Simulation summary

crystal & symmetry & method & average net Bader charge per Y atom [e] & average net Bader charge per Co atom [e] & average net Bader charge per Si atom [e] \\
\hline
Y3Co2Si4 & C2/m & r2SCAN & 1.61 & -0.70 & -0.86 \\